Computed values

When gaseous Mo(CO)5 (name: pentacarbonylmolybdenum) is calculated with ωB97M-V//ωB97X-D3(BJ), the C 2p contribution to the orbital occupied by the extra electron at the optimized anion geometry is 46 %, the Mo 4d contribution to the orbital occupied by the extra electron at the optimized anion geometry is 21 %, the O 2p contribution to the orbital occupied by the extra electron at the optimized anion geometry is 18 %, the Mo 5s contribution to the orbital occupied by the extra electron at the optimized anion geometry is 5 %, the proportion of the additional electron's orbital in the relaxed negative ion not described by the free atoms' occupied shells is 6 % and the root-mean-square orbital radius r_rms of the excess electron (relaxed anion) is 2.2 angstrom.

When a surface Ti atom (bonded to 5 O, and to F of the adsorbate; 0.7 Å below the adsorbate-free surface's top heavy atom; one of 2 alike) beside reacted MoF6 (split into F5Mo (on O and Ti) and F (on Ti)) on bare, unpassivated (101) surface of the anatase polymorph of TiO2 (coverage 0.86 per nm²) is calculated with r²SCAN+rVV10 (remark: other products may be lower), the shortest Ti–O bond is 1.81 angstrom, the maximum Ti–O bond length is 2.07 angstrom and the interatomic distance of the Ti-F bond (substrate to adsorbate) is 2.14 angstrom.

When the band of the O-H stretch of OH bonded to two Al (one mode per cell) at the reacting site after the step O-H* + MoOCl4 → O-MoOCl3* + HCl on (0001)-oriented α-Al2O3 with a hydroxylated surface (15.3 bridging OH sites/nm²) (1.4 nm² cell) is calculated with GGA-PBEsol (remark: not checked against measurements; the product may have lower forms; rough, from few k-points), the IR intensity per cell summed over both in-plane directions is 6.1 km/mol.

We ran transition-state theory on optB88-vdW//r²SCAN+rVV10 on the reaction [C4H7O2]* + HfCl4 → Cl* + [C4H7O2]HfCl3 at a full inhibitor layer of butanoic acid (bound by nPrCOOH + OH* → C4H7O2* + H2O; 3.4 per nm²) on amorphous SiO2 with 4.1 OH/nm² (1.45 nm² cell, gas at 10 Pa) (remark: not checked against measurements; an unconfirmed saddle; one patch of a glass that a learned potential made; the slab has a lower form; with estimated vibrations) and found that its Arrhenius activation energy of the surface reaction starting from the adsorbed state at 250 °C is 1.54 eV, its log10 of the forward rate constant from the adsorbed state (s⁻¹) at 250 °C is -1.8, its log10(k_rev/s⁻¹) at 250 °C is 1.8 and its log10 of the reaction probability per impingement at T = 250 °C is -4.0.

When the reaction SiCl2* → SiCl* + Cl* on Si-terminated C54-TiSi2(111) precovered with 17.6 Si per nm² (1.36 nm² cell) is calculated with RPBE//rev-vdW-DF2 (remark: the surface itself rearranges; the layer rearranges into a lower form than its reference; the layer has a lower arrangement that the search missed; the search may have missed a lower arrangement of the layer), the activation energy from the adsorbed reactant is 0.96 eV.

When gaseous BCl2(NEt2) (name: dichloro(diethylamino)borane) is calculated with ωB97X-D3(BJ), the ZPE correction is 4.044 eV.

When the aqueous conversion of [Ni(NO3)2(H2O)4] (octahedral, triplet, ligand bound by 2 O) to [Ni(NO3)2(H2O)2] (octahedral, triplet, ligand bound by 4 O) (balanced by liquid water; ligand, in any protonation state: nitrate) is calculated with r²SCAN-D4/SMD//B3LYP-D4 with no outer waters (remark: not checked against measurements), the standard Gibbs free energy change at 25 °C is 10.6 kJ/mol.

When the reaction PF2* → PF* + F* on Si-terminated MnP-type RhSi(011) (axes b < a < c) is calculated with RPBE//rev-vdW-DF2, the activation energy from the adsorbed reactant is 0.33 eV.